DFT results

r2SCAN+rVV10 predicts that InSbO$_3$ in P2$_1$ has a volume per atom of 15.0 A^3/atom.

HSE06 with spin-orbit coupling gives GaGe14Bi in F-43m a HSE06+SOC band gap of 0.00 eV and a signed inversion gap at the HSE06 level (positive if normal, negative if inverted) of -0.44 eV.

r2SCAN+rVV10 gives BiMnRhSe$_4$ in Pnma a ΔE$_f$ of -0.56 eV atom⁻¹.

r2SCAN+rVV10 gives the (301) face of HgZn$_4$Se$_5$ in C2 a VBM depth below vacuum of 5.86 eV.

r2SCAN+rVV10 predicts that MoF$_6$·H$_2$O in C2 has a volume per atom of 12.2 A^3/atom.

r2SCAN+rVV10 predicts that Sc$_3$HfFePd$_3$Sb$_4$ in R3m (remark: the magnetic order is undecided) has a maximum magnetic moment on an individual atom of 1.77 Bohr magnetons, a μ$_{0M}$ of 0.05 T, an abs(P(E$_F$)) of 97 % and a lowest energy among non-FM spin configurations, referenced to FM of 1 meV per magnetic atom.

r2SCAN meta-GGA predicts that NaSr$_8$Ta$_3$O$_{15}$ in P3 has a calculated minimum vertical gap between the valence and conduction bands of 1.04 eV.

r2SCAN meta-GGA predicts that ZrMoGa$_3$ in C2 has a volume per atom of 16.2 A^3/atom.

r2SCAN+rVV10 gives NiSn2Te3 in Pc a ΔE$_f$ of -0.22 eV atom⁻¹.

r2SCAN meta-GGA predicts that the (211) face of CsCl-type TiTc has a workfunction of 3.97 eV.

r2SCAN meta-GGA gives CaZn$_2$CoTe$_4$ in P3m1 (remark: the magnetic order is undecided) a maximum magnetic moment on an individual atom of 2.19 Bohr magnetons, a μ$_{0M}$ of 0.09 T, an abs(P(E$_F$)) of 14 % and a lowest energy among non-FM spin configurations, referenced to FM of 0.0 meV per magnetic atom.

r2SCAN meta-GGA predicts that CoNiCu3 in R-3m (remark: the magnetic order is undecided) has a maximum magnetic moment on an individual atom of 1.95 Bohr magnetons, a μ$_{0M}$ of 0.00 T, an abs(P(E$_F$)) of 0.00 % and a lowest energy among non-FM spin configurations, referenced to FM of -1 meV per magnetic atom.